DFT results

compound, symmetry, case, functional, result
MnPd2In, Fm-3m, "(110) surface, 6.7 Å film", AM05, electronic density of states near the Fermi level (within about 0.2 eV) 0.604 states/eV per atom; largest local magnetic moment (spin contribution) 4.191 Bohr magnetons
LaSeSrTe(11-20), R3m, 8.8 Å thick film, GGA-PBEsol, electronic density of states near the Fermi level (within about 0.2 eV) 0.545 states/eV per atom
BaScZn2, P4/mmm, -, EV93, electronic density of states near the Fermi level (within about 0.2 eV) 0.695 states/eV per atom; mean carrier speed at the Fermi energy 4.351 10⁵ m/s
AlAuCuMn(110), F-43m, 4.3 Å thick film, PBEsol+SOC, electronic density of states near the Fermi level (within about 0.2 eV) 0.515 states/eV per atom; largest local magnetic moment (spin contribution) 3.958 Bohr magnetons; maximum absolute site-resolved orbital moment m_orb 0.023 Bohr magnetons